- amorphous InGaZnO4 of low density (4.75 g/cm³), Ga atom (bonded to 4 O at 1.83 to 1.87 Å) (the higher in coupling of 2 such), defect-free, quenched sample 5: LAK on r²SCAN geometries (remark: such values missed their lab check; a learned potential made the glass) C_Q(⁷¹Ga) 7.7 MHz
- amorphous Ga2O3, Ga atom (bonded to 4 O; 3.00 Å from the defect) at an O vacancy (charge +2; the missing O was bonded to 3 Ga; nearest metals Ga at 1.9 Å, Ga at 2.1 Å, Ga at 2.3 Å, Ga at 3.0 Å and Ga at 3.1 Å): LAK on r²SCAN geometries (remark: such values missed their lab check; a learned potential made the glass; includes a lasting rearrangement of the glass) C_Q(⁷¹Ga) -20.1 MHz